Simulation summary

Within PET-OMat-S (machine-learned potential), tetragonal CuMo7 (space group I4/mmm) is found to have a minimum optical phonon frequency ω_min at the Γ point (imaginary modes negative) of 99.34 cm-1.
Within r2SCAN, rhombohedral Ga5InBP7 (space group R3m) (remark: doubtful: the gap is so narrow that the bands may be inverted) is found to have an electron effective mass of 0.22 m_e.
Within r2SCAN, tetragonal In6Co (space group P4/mmm) is found to have a cell parameter a of 4.464 Å, a c-axis lattice parameter of 8.115 Å, a density of 7.678 g/cm^3, an average nearest-neighbour interatomic distance of 2.820 Å, a minimum first-shell coordination distance d_min of In of 2.686 Å and a distance from indium to the furthest atom in its first coordination sphere of 3.399 Å.
Within optB88-vdW, ZrHf2S (space group Cmcm) is found to have a DOS within ~0.2 eV of E_F of 0.552 states/eV per atom.